Simulation summary

At the r2SCAN meta-GGA level, the (11-20) surface of LiLa3HfTiO9 (P3c1) shows a γ_surf of 1.00 J/m². According to r2SCAN meta-GGA, the (100) surface of TeO3 (Im-3) has a γ_surf of 1.35 J/m². According to r2SCAN meta-GGA, Ca3ScAlSb4 (Pnma) has a mean atomic volume of 29.0 A^3/atom. At the HSE06 hybrid DFT level, AgNi3Fe2O4(BO3)2 (Pbam) shows a heat of formation of -1.67 eV/atom. At the PBEsol+DMFT at 600 K with a fixed double counting, paramagnetic level, RbBa5Nb2Te10 (I422) (double counting: fixed, bands: pbesol, kelvin: 600) shows a PM-state E_gap (DMFT) of 0.0 eV, a DMFT mass enhancement of 1.27, a Sommerfeld constant per formula unit calculated within DMFT of 40.8 mJ/(mol K²), a maximum single-axis long-lived local moment of the paramagnetic phase from DMFT of 0.44 Bohr magnetons and a highest DMFT-calculated instantaneous local moment along the quantization axis of 1.77 Bohr magnetons. According to r2SCAN+DMFT at 600 K with a fixed double counting, La4NiTi2N7 (Immm) (double counting: fixed, bands: r2scan, kelvin: 600) has a magnetic-ion PDOS normalized to the total DOS at the poorer DMFT gap edge (0 when the gap is absent or determined by a wide band) of 0.00 %. According to r2SCAN meta-GGA, CoNi3Be4 (Im-3m) has a theoretical Eg of 0.00 eV. At the r2SCAN+rVV10 level, ScS2 (C2/m) shows a mass per unit volume of 2.89 g/cc, an E_compound − E_competing phases of 68 meV/atom and a cohesive energy Ec of 5.23 eV/atom. According to r2SCAN meta-GGA, KSrFe3O6 (C222_1) has a magnetization M of 0.00 μ_B/atom. At the DFT-LDA level, Mn3Zn (Cmcm) shows a μ₀M (noncollinearity allowed) of 0.00 T and an EFM − E_min (minimum over collinear and non-collinear orders) of 224 meV per magnetic atom. At the r2SCAN+rVV10 level, Bi3SbTe6 (P21/m) shows a mass per unit volume of 7.26 g/cc, an E_compound − E_competing phases of 44 meV/atom and a cohesive energy Ec of 2.74 eV/atom. According to r2SCAN meta-GGA, Ca4AuSb3 (P212121) has a magnetization M of 0.00 μ_B/atom. At the r2SCAN+rVV10 level, Sc2MgGeP4 (Pc) shows a mean atomic volume of 20.3 A^3/atom. At the MS2 level, YCu2 (Imma) shows a mass per unit volume of 6.86 g/cc and a D(EF) of 0.62 per eV per atom. At the r2SCANh level, BaVO3 (I4/mmm) shows a maximum atomic magnetic moment μ_max of 0.81 Bohr magnetons, a saturation magnetization of 0.19 T and an energy gain of the FM state over the most stable alternative spin configuration of 22 meV per magnetic atom. At the r2SCAN+rVV10 level, Cu2Se3 (P-3m1) shows a heat of formation of -0.12 eV/atom.